DFT results

Compound & Space group & System & Theory & Remark & top zone-centre optical mode [cm^-1] \\
\hline
ordered Mg₀.₂₅Cd₀.₇₅S & P4̄3m & -2.4% biaxial strain in the (001) plane & PBEsol & without LO-TO splitting & 346 \\
CGe₉ & R3m & on the lattice of Si9C & SevenNet-l3i5 (machine-learned potential) & without LO-TO splitting & 567 \\